DFT results

## BaFe4P4Zr (No. 12)
DFT-PBE results
shortest Zr nearest-neighbour distance: 2.992 Å
longest Zr–neighbour distance in the first coordination sphere: 3.138 Å

## N6Nb4TaZr (No. 12)
DFT (r2SCAN) results
shortest Zr nearest-neighbour distance: 2.173 Å
longest Zr–neighbour distance in the first coordination sphere: 2.259 Å

## CN3Nb3Zr (No. 6)
DFT-PBEsol results
shortest Zr nearest-neighbour distance: 2.247 Å
longest Zr–neighbour distance in the first coordination sphere: 2.283 Å

## ordered Hf0.5Zr0.25Ti0.25O2 (No. 6)
DFT-PBEsol results
shortest Zr nearest-neighbour distance: 2.031 Å
longest Zr–neighbour distance in the first coordination sphere: 2.291 Å